According to DFT-PBE, Ga2Al2N3Sb [P3m1] has a volume of 15.4 Å³ per atom.